DFT results

compound  symmetry  method  result
Hf4MnPd15 intermetallic  No. 123  DFT-r2SCAN  sizes of spin moments (with spin-orbit coupling, Mn) 4.29 μB; net spin moment (with spin-orbit coupling) 4.59 μB per formula unit
Rb2PaU3O12  R-3m  DFT-r2SCAN  sizes of spin moments (with spin-orbit coupling, U) 0.24 μB; net spin moment (with spin-orbit coupling) 0.84 μB per formula unit